Formula & Symmetry & Case & Method & Remark & Result \\
\hline
Mg-Ag-Sn compound Mg2AgSn2 & I4_1/amd & - & SevenNet-0 (machine-learned potential) & doubtful: it relaxed to a cell whose proportions differ from the given one's by over 8% & elastic modulus C44 3.03 GPa; VRH Poisson's ratio 0.462; longitudinal wave speed c_L in a polycrystal 2.956 km s⁻¹; polycrystalline shear wave velocity 0.782 km s⁻¹; elastic Debye temperature θ_D 92.04 K \\
PtPN3 & Amm2 & - & PET-OMAD-S (machine-learned potential) & without LO-TO splitting & highest optical phonon frequency at Γ 1045 cm-1 \\
lanthanum iron aluminum oxide (La2FeAlO6) & P4/mmm & at p = 12 GPa & PBE & doubtful & net magnetization 0.2 μB per atom \\
MgGe2O3 & P4mm & - & HSE06@PBE & - & theoretical minimum direct band gap 2.349 eV \\
Fe3Co4Pt & Cmmm & - & MACE-MPA-0 (machine-learned potential) & - & mean atomic volume 12 Å³ per atom \\
indium gallium oxide (InGaO3) & R3c & - & LDA & - & average electron effective mass 0.18 m_0 \\
lithium manganese tin oxide (Li2MnSnO4) & Imma & - & PBE+U & - & net magnetization 0.0 μB per atom \\
B3P2As & I-4m2 & [100] axis strained by +1%, remaining dimensions unchanged & HSE06@PBE & - & theoretical minimum direct band gap 1.781 eV \\